r²SCAN+rVV10 run on a free-standing (011) film of 8 cation layers cut from polar orthorhombic (Pca21) Hf0.5Zr0.5O2, polar axis c, Hf and Zr in alternate planes, with 1 HCl taken up on each face per 37 Å² cell (remark: not checked against measurements; it may have no barrier to the lower form; only metastable) finished: mean bond length of Cl bound to 1 cation (at the polarization's negative face) = 2.39 Å, mean Bader charge of Cl bound to 1 cation (at the polarization's negative face) = -0.64 e, mean bond length of O bound to 2 cations (at the polarization's negative face) = 2.02 Å, mean Bader charge of O bound to 2 cations (at the polarization's negative face) = -1.26 e, mean bond length of O bound to 3 cations (at the polarization's negative face) = 2.09 Å, mean Bader charge of O bound to 3 cations (at the polarization's negative face) = -1.29 e
r²SCAN+rVV10 run on vacuum-separated HfO2 (100) slab containing 6 cation planes and constructed from the antipolar orthorhombic structure (space group Pbca), indexed with a = 10.0 Å, b = 5.2 Å, c = 5.0 Å, coverage of 1 HCl per 26 Å² on each surface (remark: not checked against measurements) finished: mean bond length of Cl bound to 1 cation (at the surface) = 2.44 Å, mean Bader charge of Cl bound to 1 cation (at the surface) = -0.66 e, mean bond length of O bound to 2 cations (at the surface) = 1.97 Å, mean Bader charge of O bound to 2 cations (at the surface) = -1.21 e, mean bond length of O bound to 4 cations (at the surface) = 2.19 Å, mean Bader charge of O bound to 4 cations (at the surface) = -1.35 e
r²SCAN+rVV10 run on free-standing (011) slab of polar orthorhombic (Pca21) ZrO2 with 8 cation layers, bulk P along [001], HCl surface density of 1 per 38 Å² on each of the two faces (remark: not checked against measurements; it may have no barrier to the lower form; only metastable) finished: mean bond length of Cl bound to 1 cation (at the polarization's negative face) = 2.39 Å, mean Bader charge of Cl bound to 1 cation (at the polarization's negative face) = -0.65 e, mean bond length of O bound to 2 cations (at the polarization's negative face) = 2.02 Å, mean Bader charge of O bound to 2 cations (at the polarization's negative face) = -1.26 e, mean bond length of O bound to 3 cations (at the polarization's negative face) = 2.10 Å, mean Bader charge of O bound to 3 cations (at the polarization's negative face) = -1.30 e